Computed values

compound & symmetry & case & theory & remark & substitution energy [eV] \\
\hline
Ni$_{7}$PtGe$_{5}$Si$_{3}$ & No. 6 & Fe replacing Ni (site 2 of 7), 1 in every 14 substituted & GGA-PBEsol & - & 0.27 \\
mitrofanovite Pt3Te4 & R-3m & In substituting for Pt (next to 6 Te), 1 in 12 & r²SCAN & - & 0.97 \\
HgCdOSe & No. 29 & Cu replacing Hg, 1 in every 8 substituted & SevenNet-0 (machine-learned potential) & - & -0.23 \\
Pb5Ge3O11 & P3 & Bi substituting for Pb (site 7 of 9), 1 in 15 & r²SCAN & - & 1.96 \\
RuO$_{2}$ & No. 136 & Na replacing Ru, 1 in every 8 substituted & r²SCAN & - & 0.20 \\
Sn$_{3}$Ge$_{8}$Si & No. 8 & As replacing Ge (site 8 of 8), 1 in every 24 substituted & HSE & doubtful: it includes the strain energy of another functional's geometry & 0.40 \\
rhombohedral AlLaO$_{3}$ & - & Zn replacing Al, 1 in every 14 substituted & r²SCAN & - & 6.70 \\
orthorhombic MgSiN2 & Pna21 & Ca substituting for Mg, 1 in 8 & MACE-MPA-0 (machine-learned potential) & - & 0.24 \\
PbSn3Se4 & Cmmm & S substituting for Se (next to 1 Pb and 5 Sn), 1 in 16 & DFT-LDA & doubtful: it includes the strain energy of another functional's geometry & -0.13 \\
TaMgN$_{2}$ & No. 141 & O replacing N, 1 in every 16 substituted & MS-B86bl & doubtful: it includes the strain energy of another functional's geometry & -2.17 \\
Zn$_{4}$STe$_{3}$ & No. 38 & Se replacing Te (site 1 of 2), 1 in every 12 substituted & GGA-PBEsol & - & -0.53 \\
HgCd$_{3}$Se$_{4}$ & No. 31 & Bi replacing Se (site 1 of 3), 1 in every 16 substituted & optPBE-vdW & doubtful: it includes the strain energy of another functional's geometry & 2.17 \\